r2SCAN predicts that the (100) surface of BaMn2C2 (space group I4/mmm) (8.9 Å film) has a density of states within about 0.2 eV of the Fermi level of 0.599 states/eV per atom, a spin polarisation near the Fermi level of 11.39 % and a largest spin moment on one atom of 2.588 μB.
BEEF-vdW gives the (11-20) surface of BaAuO2 (space group R-3m) (8.4 Å film) a density of states within about 0.2 eV of the Fermi level of 1.676 states/eV per atom.
vdW-DF3-opt1 predicts that MoNi<sub>2</sub> (001) (space group I4/mmm) (10.7 Å thick layer) has a density of states within about 0.2 eV of the Fermi level of 1.032 states/eV per atom.
PBEsol predicts that FOV (001) (space group P4<sub>1</sub>2<sub>1</sub>2) (7.6 Å thick layer) has a density of states within about 0.2 eV of the Fermi level of 0.411 states/eV per atom, a spin polarisation near the Fermi level of 100 % and a largest spin moment on one atom of 1.597 μB.
HSE06 gives IrSiY<sub>2</sub> (010) (space group Amm2) (8.3 Å thick layer) a density of states within about 0.2 eV of the Fermi level of 0.538 states/eV per atom.
HSE06 gives AuLa<sub>2</sub>Rh<sub>2</sub> (110) (space group Cmmm) (3.8 Å thick layer) a density of states within about 0.2 eV of the Fermi level of 0.498 states/eV per atom.
PBEsol predicts that Ag<sub>4</sub>AuIn (11-20) (space group P3m1) (4.4 Å thick layer) (remark: doubtful) has a density of states within about 0.2 eV of the Fermi level of 0.374 states/eV per atom.
HSE06 predicts that TeTi<sub>5</sub> (100) (space group Cmmm) (8.1 Å thick layer) has a density of states within about 0.2 eV of the Fermi level of 0.838 states/eV per atom.
AM05 predicts that AlInLa (space group P-6m2) has a density of states within about 0.2 eV of the Fermi level of 0.507 states/eV per atom and a mean Fermi velocity of 5.023 10⁵ m/s.
PBEsol gives Ru<sub>3</sub>Ta<sub>5</sub> (110) (space group P4/mmm) (4.5 Å thick layer) (remark: doubtful) a density of states within about 0.2 eV of the Fermi level of 1.214 states/eV per atom.
PBEsol predicts that Ga<sub>2</sub>Pt<sub>2</sub>Rh (10-10) (space group P-3m1) (10.7 Å thick layer) has a density of states within about 0.2 eV of the Fermi level of 0.301 states/eV per atom.
MS-PBEl gives RuTa<sub>5</sub> (110) (space group P4/mmm) (4.5 Å thick layer) a density of states within about 0.2 eV of the Fermi level of 1.266 states/eV per atom.